Simulation summary

Within rev-vdW-DF2, the reaction SiFI3* → SiFI2* + I* on Si-terminated hexagonal MoSi2(10-11) (remark: this method missed its lab check) is found to have an activation barrier from the adsorbed reactant of 0.51 eV and an energy of the transition state relative to the gas-phase reactant of -0.18 eV.

Within rev-vdW-DF2, the reaction Rh(cod)(Cp)* → Rh(cyclo[CH2CH2CHCHCH2CHCHCH])(Cp)* + H* on Rh(111) precovered with 5.7 NH per nm² (1.57 nm² cell, cod: 1,5-cyclooctadiene) (remark: this method missed its lab check on clean surfaces' barriers) is found to have an activation barrier from the adsorbed reactant of 1.35 eV and an energy of the transition state relative to the gas-phase reactant of 0.31 eV.

PH* → H* + P* on Al-terminated θ-CuAl2(001) was studied in rev-vdW-DF2 (remark: this method missed its lab check), where its activation barrier from the adsorbed reactant equals 0.33 eV.

the reaction HI* → H* + I* on Al/Co-terminated CoAl(110) was studied in rev-vdW-DF2 (remark: this method missed its lab check; the saddle is mainly another motion than the bond's breaking), where its activation barrier from the adsorbed reactant equals 0.03 eV and its energy of the transition state relative to the gas-phase reactant equals -0.63 eV.